First-principles data

When the band of the Mo-F stretch of F bonded to Mo (mixed with the bend of OH bonded to two Al; the higher in wavenumber of 2 such; one mode per cell) at the reacting site after the step O-H* + MoF6 → O-MoF5* + HF on hydroxyl-terminated α-Al₂O₃(0001) (15.3 μ-OH/nm²) (computational cell 1.4 nm² in area) is calculated with r2SCAN+rVV10 (remark: the product may have lower forms), the mean length of the stretching bonds is 1.868 Å, the Cartesian force constant between the bond's two atoms (along the bond) is 20.8 eV/Å² and the share of the named motion in the band is 66 %.
When N on O's site next to a vacancy of O in HfO2 (Pca21) (charge 0, spin 1/2, on the O site with 3 Hf at a mean 2.10 Å and the O site with 4 Hf at a mean 2.18 Å, about C1 symmetry, nucleus: N with 4 Hf at 2.07 to 2.21 Å, part of the defect, 4.47 Å from the atom with the most spin) is calculated with r2SCAN on HSE06 geometries (remark: the electron may be partly the host's own), the net spin on the atom (in its Voronoi cell) is 0.064 electrons.
When the reaction SiF4* → SiF3* + F* on Si-terminated MnP-type RhSi(011) (axes b < a < c) is calculated with rev-vdW-DF2 (remark: not checked against measurements), the reaction energy (each species adsorbed separately) is -1.02 eV.
When a P atom (bonded to 3 H, and to Al of the surface) of intact adsorbed PH3 on bare AlN (101̄0) substrate (θ = 1.08 nm⁻²) is calculated with r2SCAN+rVV10, the shortest bond length P-H is 1.40 Å, the longest bond length P-H is 1.42 Å, the bond length P-Al (to the surface) is 2.51 Å and the height above the adsorbate-free surface's top heavy atom is 2.1 Å.
When the gas-phase reaction GaEt3 + HF → GaEt2F + C2H6 is calculated with CCSD(T)//PBE0-D3(BJ) (remark: not checked against measurements; the barrier from the reactants' complex may be much higher), the activation enthalpy at 298 K (one step, from separated reactants) is 18.3 kJ/mol.
When LaPt₂Si₂ (P4/nmm, no. 129) (structure optimized with r2SCAN) is calculated with DFT (PBEsol), the ballistic conductance per area (across the (001) plane) is 0.330 ×10¹⁵ S/m², the ballistic conductance per area (across the (100) plane) is 0.694 ×10¹⁵ S/m², the ballistic conductance per area (across the (110) plane) is 0.681 ×10¹⁵ S/m², the ballistic conductance per area (across the (101) plane) is 0.654 ×10¹⁵ S/m² and the ballistic conductance per area (across the (111) plane) is 0.658 ×10¹⁵ S/m².
We ran rev-vdW-DF2 on SiCl₄ on an otherwise clean Nb(110) surface (intact molecule, surface coverage 0.81 nm^-2) (remark: the same calculation in r2SCAN+rVV10 missed its lab check; at best metastable, as a reacted form is lower in r2SCAN+rVV10) and found that its adsorption energy (negative if bound) is -0.47 eV.
We ran RPBE//r2SCAN+rVV10 on a full inhibitor layer of butylphosphonic acid (bound by BuPO3H2 → PC4H10O3* + ½ H2) on clean (111) surface of platinum (grafting density 4.8 molecules/nm², 1.67 nm² simulation cell) (remark: r2SCAN+rVV10 missed its lab check on layers' densities and losses; the full layer is bonded otherwise than a lone molecule) and found that its mean reaction energy per molecule is 0.64 eV and its reaction energy of putting back the most weakly held molecule is 1.42 eV.
We ran HSE06 hybrid DFT on Al on Hf's site next to C on O's site in HfZrO4 (Pc) (an ordered alloy, in its lowest form at each charge) (remark: not checked against measurements) and found that its transition level above valence band (+3/0) is 3.45 eV, its pressure coefficient of the transition level's height above the valence band (+3/0) is -1 meV/GPa and its pressure coefficient of the transition level's depth below the conduction band (+3/0) is 12 meV/GPa.
When C_O–Mo_In in bixbyite diindium trioxide (Ia3̄, no. 206) (charge state +3, C1 symmetry) is calculated with RPBE at r2SCAN's lattice, the bond length C-O (at the defect) is 1.343 Å.
We ran r2SCAN+rVV10//rev-vdW-DF2 on the surface reaction SiHOH_ads → OH_ads + SiH_ads over Mo(111) (remark: not checked against measurements) and found that its reaction energy (each species adsorbed separately) is -0.32 eV.
When a 2-atom Rh cluster on α-cristobalite SiO2(101) with 2.4 OSiMe3 and 2.4 OH per nm² (lowest form found, unreacted with the surface) is calculated with r2SCAN+rVV10 (remark: this method missed its lab check; an atom lies within the surface; may include a change of the surface itself; rests on an intact structure that is metastable against reacting with the surface; the flat form isn't level), the binding energy per atom against isolated adatoms (positive if bound) is 0.44 eV and the energy to detach one atom as an isolated adatom is 0.87 eV.
When gaseous Zr(C15H28N3)(hmds)(NMe2)2 (C15H28N3 has SMILES CN(C)C(=NC1CCCCC1)[N-]C1CCCCC1) (from the crystal with space group P-1, 2 formula units per primitive cell) is calculated with rev-vdW-DF2, the dipole moment is 4.05 D and the mean Zr-N bond length is 2.179 Å.
When Cu 6-atom cluster supported on TiN(111) with a complete F layer occupying the next layer of N sites (minimum-energy configuration found, non-reacted with the surface) is calculated with DFT (PBEsol) (remark: the same calculation in r2SCAN+rVV10 missed its lab check; an idealized termination), the binding energy per atom against isolated adatoms (positive if bound) is 2.12 eV, the energy to detach one atom as an isolated adatom is 3.02 eV, the energy per atom relative to the bulk metal is 1.89 eV, the binding energy per atom against free atoms (positive if bound) is 2.19 eV, the energy to split into adsorbed clusters of 4 and 2 atoms is 2.94 eV and the energy to split into adsorbed clusters of 3 and 3 atoms is 3.43 eV.
When the reaction [C4H9S]* + Hf(NEtMe)4 → NEtMe* + [C4H9S]Hf(NEtMe)3* (Hf(NEtMe)4 = tetrakis(ethylmethylamido)hafnium) at a full inhibitor layer of butanethiol (bound by BuSH → C4H9S* + ½ H2; 6.1 per nm²), less one molecule per cell, on clean (111) surface of copper (at a gas pressure of 10 Pa, in a 1.48 nm² simulation cell) is calculated with transition-state theory on r2SCAN+rVV10 (remark: not checked against measurements; a higher saddle may lie on the way; a product has no bond to the surface, and might desorb; a surface atom is drawn up, over an unknown barrier; an inhibitor lifts off the surface, over an unknown barrier; an unconfirmed saddle; the product can fall back, so it assumes a further step that takes 1 s; the separated products may be too high; with estimated vibrations), the log10 of the net rate per site in s⁻¹, ignoring competing reactions (150 °C) is -40.3, the log10 of the net rate per site in s⁻¹, ignoring competing reactions (250 °C) is -35.8 and the log10 of the net rate per site in s⁻¹, ignoring competing reactions (350 °C) is -32.7.
We ran r2SCAN + Boltzmann transport with a constant relaxation time on HfCo6Ge6 (P6/mmm) (r2SCAN structure) (remark: this method missed its lab check on Hall coefficients for a constant mean free path; so anisotropic that a polycrystal's value can lie far from the mean) and found that its ordinary weak-field Hall coefficient at 295 K (negative if electron-like) (field along a) is 2.07 ×10⁻¹⁰ m³/C, its ordinary weak-field Hall coefficient at 295 K (negative if electron-like) (field along c) is 5.67 ×10⁻¹⁰ m³/C and its ordinary weak-field Hall coefficient at 295 K (negative if electron-like) (averaged over directions) is 3.27 ×10⁻¹⁰ m³/C.